DFT results

Calculations on Cu2Be13Te14 (Pm) with r²SCAN+rVV10 yield a density ρ of 5.26 g/cc, an E_compound − E_competing phases of 29 meV atom⁻¹ and a cohesion energy of 3.63 eV/atom.
With r²SCAN+rVV10, we obtain for Te4 Tl1 Y1 (P4/nbm) a density ρ of 6.76 g/cc, an E_compound − E_competing phases of 8 meV atom⁻¹ and a cohesion energy of 3.61 eV/atom.
With DFT-r2SCAN, we obtain for lutetium pyrosilicate (C2/m) a density ρ of 6.24 g/cc, an E_compound − E_competing phases of -20 meV atom⁻¹ and a cohesion energy of 6.93 eV/atom. Measurements on it find a density of 6.02 g/cm³ (type C (monoclinic), powder, 293 K, pycnometer).
With DFT-r2SCAN, we obtain for Sb4 Sc5 Se1 (I4/m) a density ρ of 5.37 g/cc, an E_compound − E_competing phases of 6 meV atom⁻¹, a cohesion energy of 4.55 eV/atom and a D(E_F) of 0.26 per eV per atom.
Calculations on C-type gadolinium oxide with DFT-r2SCAN yield a density ρ of 7.64 g/cc, an E_compound − E_competing phases of -473 meV atom⁻¹ and a cohesion energy of 7.03 eV/atom. When it is measured, the density is 7.407 g/cm³ (body-centred cubic, 288 K).
With DFT-r2SCAN, we obtain for Au2 Ba1 Cu3 (P6/mmm) a density ρ of 10.47 g/cc, an E_compound − E_competing phases of 174 meV atom⁻¹, a cohesion energy of 3.65 eV/atom and a D(E_F) of 0.43 per eV per atom.
Calculations on Sb1 Te4 Y5 (I4/mmm) with DFT-r2SCAN yield a density ρ of 6.07 g/cc, an E_compound − E_competing phases of 22 meV atom⁻¹, a cohesion energy of 4.74 eV/atom and a D(E_F) of 0.56 per eV per atom.
Calculations on Ga3 In1 Li4 Te8 (P-4) with r²SCAN+rVV10 yield a density ρ of 4.70 g/cc, an E_compound − E_competing phases of 2 meV atom⁻¹ and a cohesion energy of 3.11 eV/atom.
With DFT-r2SCAN, we obtain for Bi6 Cd1 Cs4 Ga12 P4 (I-43m) a density ρ of 6.54 g/cc and a cohesion energy of 2.73 eV/atom.
With r²SCAN+rVV10, we obtain for In1 Pt2 Se3 (P-3m1) a density ρ of 9.73 g/cc, an E_compound − E_competing phases of 8 meV atom⁻¹, a cohesion energy of 4.34 eV/atom and a D(E_F) of 0.26 per eV per atom.
Calculations on Ge1 O5 Sm2 (Pnma) with DFT-r2SCAN yield a density ρ of 6.76 g/cc and an E_compound − E_competing phases of 15 meV atom⁻¹.
Calculations on Bi8 Cu2 Li1 Sb1 (P-3m1) with r²SCAN+rVV10 yield a density ρ of 9.20 g/cc, an E_compound − E_competing phases of 49 meV atom⁻¹, a cohesion energy of 2.79 eV/atom and a D(E_F) of 0.165 per eV per atom.
Calculations on Ba4 Bi5 Pb1 (C2/m) with r²SCAN+rVV10 yield a density ρ of 7.78 g/cc, an E_compound − E_competing phases of 9 meV atom⁻¹, a cohesion energy of 3.39 eV/atom and a D(E_F) of 0.48 per eV per atom.
With r²SCAN+U, we obtain for RhVO4 (P43) a density ρ of 5.86 g/cc and an E_compound − E_competing phases of 15 meV atom⁻¹.
With r²SCAN+rVV10, we obtain for H2 Hg2 Nb1 S4 Ta1 (P-6m2) a density ρ of 7.51 g/cc, an E_compound − E_competing phases of 23 meV atom⁻¹ and a cohesion energy of 4.14 eV/atom.
Calculations on Dy1 Sb2 Sc1 (R-3m) with DFT-r2SCAN yield a density ρ of 6.81 g/cc, an E_compound − E_competing phases of 8 meV atom⁻¹ and a D(E_F) of 0.13 per eV per atom.
With DFT-r2SCAN, we obtain for SiC (Pbam) a density ρ of 3.16 g/cc, an E_compound − E_competing phases of 57 meV atom⁻¹ and a cohesion energy of 6.38 eV/atom. As measured, SiC (phase not stated) has a density of 3.18 g/cm³ (ceramic, sintered) and a cohesive energy of 1227 kJ/mol (0 K).
With r²SCAN+rVV10, we obtain for Ag3 P1 Te4 (Pmn21) a density ρ of 6.05 g/cc, an E_compound − E_competing phases of 83 meV atom⁻¹ and a cohesion energy of 2.85 eV/atom.
With r²SCAN+rVV10, we obtain for Li2CaSiTe4 (I-42m) a density ρ of 4.32 g/cc, an E_compound − E_competing phases of 44 meV atom⁻¹ and a cohesion energy of 3.45 eV/atom.
Calculations on GaAl2C (R-3m) with DFT-r2SCAN yield a density ρ of 3.85 g/cc, an E_compound − E_competing phases of 106 meV atom⁻¹, a cohesion energy of 4.43 eV/atom and a D(E_F) of 0.10 per eV per atom.
With DFT-r2SCAN, we obtain for La1 Na1 Pb2 Se5 Sn1 (P1) a density ρ of 6.27 g/cc, an E_compound − E_competing phases of 15 meV atom⁻¹ and a cohesion energy of 3.81 eV/atom.
With r²SCAN+rVV10, we obtain for Nb1 Rb1 S2 (P63/mmc) a density ρ of 4.81 g/cc, an E_compound − E_competing phases of 32 meV atom⁻¹ and a cohesion energy of 4.81 eV/atom.
Calculations on AgGa3Te5 (R3) with r²SCAN+rVV10 yield a density ρ of 5.94 g/cc, an E_compound − E_competing phases of 16 meV atom⁻¹ and a cohesion energy of 3.08 eV/atom.
With DFT-r2SCAN, we obtain for Ge4 P1 Sb1 Te4 (R3m) a density ρ of 5.81 g/cc, an E_compound − E_competing phases of 84 meV atom⁻¹ and a cohesion energy of 3.05 eV/atom.
Calculations on H4 Mg3 O1 (P-3m1) with r²SCAN+rVV10 yield a density ρ of 1.84 g/cc, an E_compound − E_competing phases of 66 meV atom⁻¹ and a cohesion energy of 3.10 eV/atom.
Calculations on Al1 Ca1 Ir1 (Pnma) with DFT-r2SCAN yield a density ρ of 7.46 g/cc, an E_compound − E_competing phases of 23 meV atom⁻¹, a cohesion energy of 4.99 eV/atom and a D(E_F) of 0.41 per eV per atom.
Calculations on Ga3 O6 Si1 (R-3) with DFT-r2SCAN yield a density ρ of 5.50 g/cc, an E_compound − E_competing phases of 332 meV atom⁻¹, a cohesion energy of 5.00 eV/atom and a D(E_F) of 0.14 per eV per atom.
Calculations on MgZnTe2 (I-42d) with r²SCAN+rVV10 yield a density ρ of 4.66 g/cc, an E_compound − E_competing phases of 16 meV atom⁻¹ and a cohesion energy of 2.89 eV/atom.
Calculations on PtBe4Zn (F-43m) with DFT-r2SCAN yield a density ρ of 8.48 g/cc, an E_compound − E_competing phases of 12 meV atom⁻¹, a cohesion energy of 4.17 eV/atom and a D(E_F) of 0.14 per eV per atom.
With DFT-r2SCAN, we obtain for As4 Li5 Mn3 (P-43m) a density ρ of 3.85 g/cc, an E_compound − E_competing phases of 49 meV atom⁻¹, a cohesion energy of 3.09 eV/atom and a D(E_F) of 0.26 per eV per atom.
Calculations on ThCr2Si2-type RbCo2Se2 with DFT-r2SCAN yield a density ρ of 5.46 g/cc, an E_compound − E_competing phases of 55 meV atom⁻¹ and a cohesion energy of 3.65 eV/atom.
Calculations on BaMo4O8 (P-1) with DFT-r2SCAN yield a density ρ of 5.77 g/cc, an E_compound − E_competing phases of 4 meV atom⁻¹ and a cohesion energy of 5.89 eV/atom.